formula; symmetry; system; method; remark; result
MgBi; -; thin film exposing the (11-20) face, thickness ~9 Å, Cd replacing the outermost Mg atoms; DFT (PBEsol); -; WF 3.9 eV
BiSbTe3; -; Se substituting for Te (next to 2 Bi and 1 Sb) in a sheet, 1 in 12; DFT (PBEsol); doubtful; VBM depth below vacuum 5.1 eV
tetragonal YInN2; #123; (110) slab, thickness t = 9.6 Å; DFT (PBE); -; specific surface energy 0.8 J m-2
ZrTiO4; I-4m2; -; PET-MAD-S 1.6 (machine-learned potential); -; atomic volume 13 Å³/atom
GaTa4Se8; F-43m; (001) surface, 15.5 Å film; r²SCAN+rVV10; doubtful: it includes the strain energy of another functional's geometry; specific surface energy 0.5 J m-2
rhombohedral GaAlN2; #160; (11-20) slab, thickness t = 7.8 Å; r2SCAN meta-GGA; -; "average distance from each atom to its closest neighbor 1.854 Å; separation of the film's two opposite outermost atomic planes 6.384 Å; shortest interatomic distance 1.785 Å"
molybdenum disulfide; -; 2D form, with -2.4% equibiaxial strain applied in the sheet plane; HSE06 hybrid DFT; -; E_vac − E_CBM 3.9 eV
barium telluride; -; thin film exposing the (110) face, ca. 10 Å thick; WC; -; VBM depth below vacuum 3.7 eV
TiMo2; Fmmm; Zr substituting for Ti, 12.5% Zr; DFT (PBEsol); -; "a-axis lattice constant 3.131 Å; unit-cell edge length b 4.537 Å; length of lattice vector c 13.18 Å; ⟨d⟩ from the doped site to its 8 NNs 2.772 Å; atomic volume change ΔΩ/Ω0 1.344 %"
InGaTe2; -; Ge_Ga center in a sheet, 11.1% Ge-doped; r2SCAN meta-GGA; doubtful; WF 4.5 eV
L12 AuCu3; Pm-3m; (111) surface, 8.6 Å film; DFT-LDA; -; average DOS within approximately ±0.2 eV of the Fermi level 0.299 states/eV per atom
ScGa2Al3N6; Cm; -; DFT (PBEsol); -; "mean electronic dielectric constant ε∞ 5.556; directionally averaged long-wavelength refractive index 2.357"